DFT results

rev-vdW-DF2 predicts that an adlayer of NH3 on Si-terminated NiSi2(111) (1.15 nm² cell) has a WF at 0.9 per nm² of 3.77 eV, a q_Bader per adsorbate (average, 0.9 nm⁻²) of 0.02 e, a WF at 3.5 per nm² of 2.20 eV, a q_Bader per adsorbate (average, 3.5 nm⁻²) of -0.06 e, a WF at 4.3 per nm² of 2.13 eV and a q_Bader per adsorbate (average, 4.3 nm⁻²) of -0.10 e.
r2SCAN+rVV10 gives initially bare Al(110), after adsorbing 6.7 O per nm² (0.90 nm² cell) (remark: a rebuilt layer, which a real surface needn't reach; this method missed its lab check on level shifts) an E_vac − EF of 4.55 eV and a ΔWF vs. unmodified surface of 0.37 eV.
r2SCAN+rVV10 gives an inhibitor layer of phenylphosphonic acid (bound by PhPO3H2 → PC6H6O3* + ½ H2) on bare W(110) (1.48 nm² cell, 0.7 molecules per nm²) a work function φ of 4.16 eV.
r2SCAN+rVV10 gives Cu grown pseudomorphically on Ir(110) (1 ML) a work function, φ of 4.80 eV, a shortest interfacial bond length to substrate Ir of 2.54 Å, a Bader atomic charge averaged over the first layer of 0.23 e, an absolute value of the Hirshfeld-projected spin moment per atom, top layer of 0.00 Bohr magnetons and a d-band centre of the outermost atomic layer, referenced to the Fermi energy of -2.24 eV.
RPBE on rescaled r2SCAN geometries predicts that a suspended (110)-oriented film, 0.45 nm in thickness, of tungsten silicide (WSi₂) (#139) (2-layer slab) (remark: this method missed its lab check on elements' work functions) has an electron work function of 4.28 eV.
r2SCAN predicts that a suspended (111)-oriented film, 1.82 nm in thickness, of molybdenum (Mo) (#229) (20-layer slab) (remark: this method missed its lab check on elements' work functions) has an electron work function of 3.96 eV.
r2SCAN+rVV10 predicts that pseudomorphic Mo on bare TiN(111), ending in Ti (2 monolayers) (remark: the slab's magnetism may be an artefact) has a work function, φ of 4.27 eV, a shortest interfacial bond length to substrate Ti of 2.74 Å, a Bader atomic charge averaged over the first layer of -0.40 e, an absolute value of the Hirshfeld-projected spin moment per atom, top layer of 0.00 Bohr magnetons and a d-band centre of the outermost atomic layer, referenced to the Fermi energy of -0.14 eV.
rev-vdW-DF2 predicts that the SiCl adsorbate layer on the Si termination of C49-TiSi₂(021) (axis convention a < c < b) (simulation cell of 1.36 nm² in the surface plane) (remark: the surface itself rearranges) has a WF at 5.2 per nm² of 5.38 eV, a q_Bader per adsorbate (average, 5.2 nm⁻²) of -0.21 e, a WF at 8.1 per nm² of 5.44 eV and a q_Bader per adsorbate (average, 8.1 nm⁻²) of -0.13 e.